Compound, Case, Functional, Remark, Result
AlN(10-10) with one NH2 on each surface Al atom and one H on each surface N atom, "surface N atom (bonded to 2 H and Al, and to Zr of the adsorbate; donating an H bond to N; 0.1 Å above the adsorbate-free surface's top heavy atom) beside the adsorbed product of the step N-H* + ZrCp(NMe2)3 → N-Zr(C5H5)(NMe2)2* + HNMe2, surface concentration Γ = 1.08 nm⁻²", r2SCAN ΔSCF on r2SCAN+rVV10 geometries, "its lab check passed, but had no case like this; the product may have lower forms", "N 1s binding energy (referenced to the vacuum level of the adsorbate-free surface, calibrated to one measured line) 402.09 eV; EB(N 1s) − EB(substrate N 1s) 1.22 eV; N 1s CLS in the initial-state approximation, relative to the substrate peak 0.51 eV; final-state relaxation term in BE(N 1s) − BE(substrate N 1s) 0.71 eV"
m-HfO2(010) with TiN(001) top and bottom electrodes and 3.7 additional O atoms per nm², added N atom (bonded to 1 Ti at 1.84 Å and 3 Hf at 2.18 to 2.63 Å; 2.1 Å into the monoclinic HfO2(010) from the electrode's outer plane) at N on O's site (2.1 Å into the monoclinic HfO2(010) from the electrode's outer plane) in a stack, LAK ΔSCF on r2SCAN geometries, atoms' shifts narrowly missed their lab check; one small model of the interface, "N 1s XPS peak position in binding energy (EF = 0, calibrated to one measured peak) 395.77 eV; N 1s XPS chemical shift from the mean line of the electrode interior in the defect-free stack -1.33 eV"
"TaN(100) (cubic, clean, distorted)", "N atom (bonded to 2 C and Si, and to Ta of the surface; one of 2 alike) of intact adsorbed SiH2(NEt2)2, surface concentration Γ = 0.65 nm⁻²", RPBE ΔSCF on r2SCAN+rVV10 geometries, "its lab check passed, but had no case like this; the thin slab distorts; the surface is metastable, as it has a lower form; the slab is probably too thin, so it may be 0.4 eV off; the hole is probably overscreened in this small cell", "N 1s core-level binding energy (CLBE, Fermi-level reference, aligned to one measured peak) 399.86 eV; EB(N 1s) − EB(substrate N 1s) 1.41 eV"
bare (0001) face of beta-Si3N4, "surface N atom (bonded to 2 Si, and to Zr of the adsorbate; 0.3 Å below the adsorbate-free surface's top heavy atom; one of 3 alike) beside intact adsorbed ZrCp(NMe2)3, surface concentration Γ = 0.67 nm⁻²", r2SCAN ΔSCF on r2SCAN+rVV10 geometries, "its lab check passed, but had no case like this; the surface is metastable, as it has a lower form; partly dissociated, with a bond stretched by over 18%", "N 1s binding energy (referenced to the vacuum level of the adsorbate-free surface, calibrated to one measured line) 401.96 eV; EB(N 1s) − EB(substrate N 1s) -0.68 eV; N 1s CLS in the initial-state approximation, relative to the substrate peak -0.31 eV; final-state relaxation term in BE(N 1s) − BE(substrate N 1s) -0.37 eV"
bare GaAs(110), "N atom (bonded to 2 C and Si) of intact adsorbed SiMe2(NMe2)2, coverage 0.74 per nm²", r2SCAN ΔSCF on r2SCAN+rVV10 geometries, "its lab check passed, but had no case like this", "N 1s binding energy (referenced to the vacuum level of the adsorbate-free surface, calibrated to one measured line) 403.83 eV"
bare (010) face of beta-Ga2O3, "N atom (bonded to 2 C and Si, and to Ga of the surface) of intact adsorbed SiMe3(NMe2), surface concentration Γ = 0.73 nm⁻²", HSE06 ΔSCF on r2SCAN+rVV10 geometries, "its lab check passed, but had no case like this; the surface is metastable, as it has a lower form", "N 1s binding energy (referenced to the vacuum level of the adsorbate-free surface, calibrated to one measured line) 405.67 eV"
adsorbate-free Ir (111) facet, "N atom (bonded to 2 C and Si; one of 2 alike) of intact adsorbed SiH2(NEt2)2, surface concentration Γ = 0.63 nm⁻²", RPBE ΔSCF on r2SCAN+rVV10 geometries, "its lab check passed, but had no case like this; at best metastable, as a reacted form is lower", "N 1s core-level binding energy (CLBE, Fermi-level reference, aligned to one measured peak) 398.03 eV"
non-crystalline HfO2 carrying 6.7 OH per nm² of surface, "N atom (in C4H12HfN2; bonded to 2 C and Hf, and to Hf of the surface) of the adsorbed product of the step O-H* + O-Hf(NMe2)3* → (O)2Hf(NMe2)2* + HNMe2 (earlier: Hf(NMe2)4 binds at O-H and loses NMe2 as HNMe2), surface concentration Γ = 0.84 nm⁻²", r2SCAN ΔSCF on r2SCAN+rVV10 geometries, "its lab check passed, but had no case like this; one small patch, and a learned potential made the glass; the product may have lower forms", "N 1s binding energy (referenced to the vacuum level of the adsorbate-free surface, calibrated to one measured line) 402.23 eV"
adsorbate-free Cu (110) facet, "N atom (in C2H6N; bonded to 2 C, and to 2 Cu of the surface) of the adsorbed product of the step SiMe3(NMe2) → SiMe3* + NMe2*, surface concentration Γ = 0.93 nm⁻²", r2SCAN ΔSCF on r2SCAN+rVV10 geometries, "its lab check passed, but had no case like this; the product may have lower forms", "N 1s core-level binding energy (CLBE, Fermi-level reference, aligned to one measured peak) 397.68 eV"
bare hexagonal La2O3(0001), "N atom (bonded to 2 H and C, and to La of the surface; donating 2 H bonds to O) of intact adsorbed aniline, coverage 0.83 per nm²", HSE06 ΔSCF on r2SCAN+rVV10 geometries, "its lab check passed, but had no case like this; a little less sure, as it converged slowly", "N 1s binding energy (referenced to the vacuum level of the adsorbate-free surface, calibrated to one measured line) 404.13 eV"